According to MACE-MPA-0 (machine-learned potential), tetragonal Ga2Co (space group P4/mmm, No. 123) (-1% (110) biaxial strain) has a strain-induced change in total energy of 2.025 meV/atom and an average in-plane normal stress (+ tensile, − compressive) of -2.229 GPa.